{"compound": "monoclinic Cu3SiTe", "space_group": "P21, no. 4", "method": "r2SCAN+rVV10", "calculated density [g/cc]": 6.63, "energy above the convex hull of competing phases [meV/atom]": 71, "crystal binding energy relative to isolated atoms [eV atom⁻¹]": 3.97, "N(E_F) [per eV per atom]": 0.19}
{"compound": "MnGaBO5", "space_group": "P21/c", "method": "r2SCAN+U", "heat of formation [eV atom⁻¹]": -2.2}
{"compound": "phenacite-type germanium nitride", "experiment": "Ge3N4 (hexagonal): density = 5.25 g/cm³ (powder, 298 K)", "method": "r2SCAN", "calculated density [g/cc]": 5.27, "energy above the convex hull of competing phases [meV/atom]": -155, "crystal binding energy relative to isolated atoms [eV atom⁻¹]": 4.56}
{"compound": "trigonal TiWSn2", "space_group": "P3m1, no. 156", "method": "r2SCAN", "maximum atomic magnetic moment μ_max [μ_B]": 0.89, "μ_0M [T]": 0.00, "absolute DOS spin polarization at E_F [%]": 0.00}
{"compound": "MgHfFe2Si2H2", "space_group": "P4mm", "method": "PBEsol", "heat of formation [eV atom⁻¹]": -0.4}
{"compound": "orthorhombic Ba2PF", "space_group": "Cmcm, no. 63", "method": "r2SCAN", "heat of formation [eV atom⁻¹]": -2.3}
{"compound": "L10 CrPt", "method": "r2SCAN", "volume [Å³/atom]": 14}
{"compound": "tetragonal NaNbVI6", "space_group": "P42/m, no. 84", "method": "r2SCAN", "volume [Å³/atom]": 36}
{"compound": "tetragonal TiSn2As4", "space_group": "I4/mmm, no. 139", "method": "r2SCAN+rVV10", "remark": "the magnetic order is undecided", "net spin moment [Bohr magnetons per atom]": 0.0}
{"compound": "LiFeO2", "space_group": "Pna21", "method": "r2SCAN+U", "calculated lowest direct bandgap [eV]": 3.63}
{"compound": "La2Ge2VN5", "space_group": "P-421m", "method": "r2SCAN", "volume [Å³/atom]": 16}
{"compound": "CrRhSbO6", "space_group": "P42nm", "method": "r2SCAN+U", "heat of formation [eV atom⁻¹]": -1.7}
{"compound": "tetragonal Zr2CoRh5", "space_group": "P4/mmm, no. 123", "method": "r2SCAN", "volume [Å³/atom]": 15}
{"compound": "Fe3Pt", "space_group": "Pm-3n", "system": "double counting: fixed, bands: r2scan, kelvin: 600", "method": "r2SCAN+DMFT at 600 K with a fixed double counting, paramagnetic", "gap in the paramagnetic DMFT spectral function [eV]": 0.0, "largest long-lived local moment of the paramagnet along a single axis from dynamical mean-field theory [μ_B]": 2.22, "maximum DMFT instantaneous local moment √⟨m_z²⟩ [μ_B]": 2.60}
{"compound": "orthorhombic CoSi2P3", "space_group": "Imm2, no. 44", "system": "(011) slab, no spin", "method": "PBEsol", "E_surf [J/m2]": 0.6}
{"compound": "rhombohedral RbTiTe2", "space_group": "R-3m, no. 166", "system": "double counting: fixed, bands: pbesol, kelvin: 600", "method": "PBEsol+DMFT at 600 K with a fixed double counting, paramagnetic", "gap in the paramagnetic DMFT spectral function [eV]": 0.0, "DMFT mass enhancement": 2.07, "DMFT electronic specific heat coefficient per formula unit [mJ/(mol K²)]": 34.0, "largest long-lived local moment of the paramagnet along a single axis from dynamical mean-field theory [μ_B]": 0.87, "maximum DMFT instantaneous local moment √⟨m_z²⟩ [μ_B]": 1.66}
{"compound": "tetragonal Ag2CdGeTe4", "space_group": "I-42m, no. 121", "system": "start: HSE06", "method": "G0W0 from HSE06 with spin-orbit coupling", "energy margin of the class assignment at the G0W0 level [eV]": 0.59, "E_inv (G0W0, negative for inverted bands) [eV]": 0.59}
{"compound": "cubic Ba2AlAtO6", "space_group": "Fm-3m, no. 225", "method": "r2SCAN", "remark": "with spin-orbit coupling", "energy above the convex hull of competing phases [meV/atom]": 31}
{"compound": "tetragonal TiNbFe4Sn2", "space_group": "P4/mmm, no. 123", "method": "PBEsol", "volume [Å³/atom]": 14}
{"compound": "Ti3Mo2N5", "space_group": "R-3m", "method": "r2SCAN", "volume [Å³/atom]": 10}
{"compound": "SrO2", "space_group": "P63/mmc", "method": "HSE06", "calculated lowest direct bandgap [eV]": 4.14, "calculated band gap in the presence of spin-orbit coupling [eV]": 4.12}
{"compound": "rhombohedral NiRuCl6", "space_group": "R3, no. 146", "system": "double counting: following, kelvin: 600", "method": "PBEsol+DMFT at 600 K", "relative spectral weight of the magnetic ions at the poorer edge of that gap [%]": 72}
{"compound": "triclinic Na4Nd3Bi3O10", "space_group": "P-1, no. 2", "system": "no spin", "method": "r2SCAN+rVV10", "volume [Å³/atom]": 16}
{"compound": "monoclinic AgCuSF6", "space_group": "P21, no. 4", "method": "r2SCAN+rVV10", "heat of formation [eV atom⁻¹]": -1.6}
{"compound": "monoclinic Mo3O5", "space_group": "C2/c, no. 15", "method": "r2SCAN+U", "heat of formation [eV atom⁻¹]": -1.9}
{"compound": "cubic Co3Ni", "space_group": "Fm-3m, no. 225", "method": "r2SCAN", "calculated energy band gap [eV]": 0.0}
{"compound": "cubic FeRu6Sn14", "space_group": "Im-3m, no. 229", "system": "double counting: fixed, bands: r2scan, kelvin: 600", "method": "r2SCAN+DMFT at 600 K with a fixed double counting", "share of the density of states projected onto magnetic ions at the poorer gap edge in dynamical mean-field theory (0 if there is no gap or a wide band sets it) [%]": 0.00}
{"compound": "triclinic Cr2RuS5", "space_group": "P-1, no. 2", "method": "r2SCAN+rVV10", "volume [Å³/atom]": 17}
{"compound": "tetragonal AlV2O4", "space_group": "I41/amd, no. 141", "method": "r2SCAN+U", "shear modulus of elasticity [GPa]": 84, "Young's modulus of elasticity [GPa]": 223}
{"compound": "orthorhombic Ca5CAs2", "space_group": "Pmc21, no. 26", "method": "r2SCAN+rVV10", "heat of formation [eV atom⁻¹]": -0.9}
{"compound": "tetragonal Nb2CrC3", "space_group": "I4/mmm, no. 139", "method": "r2SCAN", "heat of formation [eV atom⁻¹]": -0.4}
{"compound": "CPN3", "space_group": "P21", "method": "r2SCAN+rVV10", "volume [Å³/atom]": 8}